First-principles data

amorphous Ga-Zn oxide (Ga:Zn = 1:5), Zn atom (bonded to 4 O; 3.65 Å from the defect) at an O vacancy holding one H (charge -1; as H on metal; the missing O was bonded to 4 Zn; nearest metals Zn at 1.6 Å, Zn at 1.8 Å, Zn at 2.1 Å, Zn at 2.3 Å and Zn at 3.1 Å) by LAK on r2SCAN geometries (remark: such values missed their lab check; a learned potential made the glass; it may ionize in a larger cell; metals trap two of the electrons, and in HSE06 such forms are almost never as stable as charge +1) → quadrupole coupling C_Q of ⁶⁷Zn 13.8 MHz
amorphous Ga-Zn mixed oxide with a molar Ga-to-Zn ratio of 2:1, Zn atom (with a share of the trapped electrons; neighbours O at 1.99 and 2.04 Å; nearest metal Zn at 2.38 Å; 2.75 Å from the defect) at interstitial H (charge -1; as a hydroxyl; nearest metals Ga at 2.4 Å, Zn at 2.6 Å, Zn at 2.7 Å, Zn at 3.1 Å and Ga at 3.2 Å) by LAK on r2SCAN geometries (remark: such values missed their lab check; a learned potential made the glass; metals trap two of the electrons) → quadrupole coupling C_Q of ⁶⁷Zn 38.3 MHz, field-gradient asymmetry η 0.39
amorphous Ga-Zn mixed oxide with a molar Ga-to-Zn ratio of 1:2, Zn atom (bonded to 5 O; to 4 O without the defect; 3.91 Å from the defect) at interstitial H (charge -1; as H on metal; nearest metals Ga at 1.5 Å, Ga at 2.6 Å, Zn at 2.9 Å, Zn at 3.0 Å and Ga at 3.1 Å) by LAK on r2SCAN geometries (remark: such values missed their lab check; a learned potential made the glass; usually not the lowest form at this charge; includes a lasting rearrangement of the glass) → quadrupole coupling C_Q of ⁶⁷Zn 12.0 MHz
amorphous In-Zn mixed oxide with a molar In-to-Zn ratio of 1:5, Zn atom (bonded to 4 O; 3.59 Å from the defect) (the higher in coupling of 2 such) at an O vacancy (charge +2; the missing O was bonded to 1 In and 3 Zn; nearest metals Zn at 2.4 Å, Zn at 2.5 Å, Zn at 2.7 Å, Zn at 3.1 Å and In at 3.1 Å) by HSE06 on r2SCAN geometries (remark: such values missed their lab check; a learned potential made the glass; includes a lasting rearrangement of the glass) → quadrupole coupling C_Q of ⁶⁷Zn 24.8 MHz